We ran DFT (r2SCAN) on ZrPd₅Ga (space group P4/mmm) (+2% strain applied along the [001] axis) and found that its avg. transverse strain εT is -0.732 %.
When TaNb₂MoS₈ (space group P6̄m2) is calculated with r²SCAN+rVV10, the DOS near EF (about ±0.4 eV) is 0.508 states/eV per atom.
When Sn₂Cd₃Se₃Te₂ (space group R3m) is calculated with DFT (r2SCAN), the volume per atom is 34.7 Å^3/atom.
When CsMg₄N₂As (space group P4/mmm) is calculated with PET-MAD-S 1.6 (machine-learned potential), the min. optical phonon freq. at Γ (imag. as negative) is 23.07 1/cm.